## ZrSiO4 [I41/amd], Y dopant on a Zr site neighboring an O vacancy defect (Y_Zr–Vac_O), charge 0, spin 1/2, about Cs symmetry, nucleus: Zr with 8 O at 2.11 to 2.28 Å, 3.66 Å from the atom with the most spin
PBEsol on HSE06 geometries results
remark: this charge is never the stable one; the isotropic part lacks core polarization
b(⁹¹Zr) (axial hf coupling, A∥ = a + 2b): -2.60 MHz

## rhombohedral perovskite LaAlO3, Sr dopant on a La site (Sr_La), global-minimum configuration found for each charge state
DD-r2SCAN results
remark: rough, as the host's stress is far from linear; not checked against measurements
defect relaxation volume for q = 0: 0.7 Å^3

## hydroxylated monoclinic HfO2(001), with 7.6 bridging OH per nm², Al atom (bonded to 3 Cl, and to O of the surface) of intact adsorbed AlCl3, coverage 0.95 per nm²
r2SCAN ΔSCF on r2SCAN+rVV10 geometries results
remark: its lab check passed, but had no case like this; its calibration, in a metal, may not carry over; at best metastable, as a reacted form is lower
binding energy E_b of the aluminum 2p3/2 level with respect to the vacuum level of the surface without adsorbates (calibrated to one measured line): 79.95 eV

## aqueous-phase hydrolysis of the Cd-Te linkage by H3O⁺ in the Cd(OH)(H2O)2-TeH cluster representing CdTe, 1 M etchant, +3 explicit H2O, hydrolytic cleavage
ωB97M-V/SMD//B3LYP-D4 results
remark: this method missed its lab check; the change with temperature is unreliable; the metal has fewer neighbors than in many solids, so may react far more easily than its film; the metal may hold too few waters; ωB97M-V's barriers on metals are below measured ones
ΔG‡(80 °C, largest rise from reactants or any earlier minimum): 44.8 kJ mol⁻¹
lg(k/s⁻¹) per bond from Eyring theory at 80 °C and c(etchant) = 1 mol/L: 6.2
ΔG‡(160 °C, largest rise from reactants or any earlier minimum): 42.1 kJ mol⁻¹
lg(k/s⁻¹) per bond from Eyring theory at 160 °C and c(etchant) = 1 mol/L: 7.9

## amorphous In-Ga-Zn-O (In:Ga:Zn = 3:2:1), Zn atom (bonded to 4 O; 3.23 Å from the defect) at an O vacancy (charge 0; the missing O was bonded to 1 In, 1 Ga and 1 Zn; nearest metals Zn at 2.1 Å, In at 2.3 Å, Ga at 2.5 Å, Ga at 2.6 Å and Zn at 3.2 Å)
LAK on r2SCAN geometries results
remark: such values missed their lab check; a learned potential made the glass
⁶⁷Zn C_Q: 16.9 MHz

## amorphous In-Ga-Zn-O (In:Ga:Zn = 2:3:1), Ga atom (bonded to 5 O; 3.18 Å from the defect) at an O vacancy with one H 6.0 Å away (charge -1; as H on metal; the missing O was bonded to 1 In and 2 Ga; the metals nearest to the vacant site are In at 2.0 Å, Zn at 2.3 Å, Ga at 2.5 Å, Ga at 3.0 Å and In at 3.1 Å)
DFT-r2SCAN results
remark: not checked against measurements; a learned potential made the glass; it may ionize in a larger cell; metals trap two of the electrons, and in HSE06 such forms are almost never as stable as charge +1; without the cell's charged background, about 0.2 eV higher per unit of positive charge; with the core hole its sign may differ
Ga 1s XPS binding energy shift (initial-state approximation) referenced to the mean of all Ga sites in the defect-free film: -0.53 eV
initial-state Ga 1s core-level binding energy shift relative to the same atom in the defect-free structure: 0.09 eV

## wurtzite ZnO [P63mc], interstitial O, net spin 1 μB at charge +1 and 0 μB at charge 0
HISS results
ΔQ (+1/0): 2.90 amu^½ Å
maximum ionic displacement between the +1 and 0 charge states: 0.19 Å

## a bilayer of H-MoSeTe (Se-Mo-Te from the bottom) with its upper layer shifted 7/12 of the cell's long diagonal from AbA AcA stacking, sites lettered from the bottom, anions in capitals, AbA BaB is at 1/3
r2SCAN+rVV10 results
remark: not checked against measurements
total energy relative to the AbA BaB configuration: 29.95 meV per unit cell
vertical separation between the closest atomic planes of neighboring layers: 3.539 Å
potential step (top vacuum minus bottom vacuum): 1407.3 mV

## reaction Ru(hfac)2(CO)2(g) + 2 AlH3(N(CH3)3)(g) → Ru(s) + 2 AlH2(hfac)(g) + 2 N(CH3)3(g) + 2 CO(g) + H2(g), hfac: hexafluoroacetylacetonate
rev-vdW-DF2 results
remark: this method missed its lab check, putting depositions too far uphill
electronic energy change of the reaction, ΔE: 0.03 eV
reaction free energy at 200 °C with each gas at 1 bar: -3.22 eV
reaction free energy at 300 °C with each gas at 1 bar: -3.83 eV
reaction free energy at 400 °C with each gas at 1 bar: -4.44 eV

## inward N diffusion at stepped Ir(211), most weakly bound atom of a 5.5 atoms/nm² N adlayer (4 per cell), the rest remaining adsorbed, from its most stable subsurface site within 2.15 Å of the surface to its most stable site at a depth of 2.15–4.3 Å
rev-vdW-DF2 + harmonic transition-state theory results
remark: not checked against measurements
common logarithm of the first-order rate constant (s⁻¹) at 200 °C: -13.3
common logarithm of the first-order rate constant (s⁻¹) at 300 °C: -8.7
common logarithm of the first-order rate constant (s⁻¹) at 400 °C: -5.4

## 4H-SiC [P63mc], C-on-Si antisite defect neighboring a Ti dopant on a Si site (C_Si–Ti_Si), 4H polytype, charge -1, spin 1/2, on the quasi-cubic site of Si and the quasi-cubic site of Si, about C1 symmetry, nucleus: Si with 4 C at 1.83 to 1.90 Å, 3.16 Å from the atom with the most spin
r2SCAN on HSE06 geometries results
remark: the isotropic part lacks core polarization
isotropic HFCC of ²⁹Si: -47.1 MHz
silicon-29 dipolar hyperfine coupling constant (A∥ − A_iso)/2: -2.23 MHz

## amorphous ternary oxide containing indium and gallium in a mole ratio of 1 to 2, O atom (neighbours Ga at 1.84 Å (which has 4 O), Ga at 1.91 Å (5 O), Ga at 1.93 Å (3 O); 2.57 Å from the defect) at an O vacancy with one H 2.4 Å away (charge 0; as H on metal; the missing O was bonded to 2 In and 1 Ga; the metals nearest to the vacant site are Ga at 1.7 Å, In at 2.0 Å, In at 2.6 Å, In at 3.1 Å and Ga at 3.5 Å)
LAK on r2SCAN geometries results
remark: not checked against measurements; a learned potential made the glass; this form is never the stable one in HSE06
isotropic hyperfine interaction constant of the ¹⁷O nucleus: -63.2 MHz
smallest-magnitude principal component of the oxygen-17 hyperfine interaction: -53.4 MHz
¹⁷O hyperfine principal value (intermediate in magnitude): -53.6 MHz
largest-magnitude principal value of the ¹⁷O hyperfine tensor: -82.6 MHz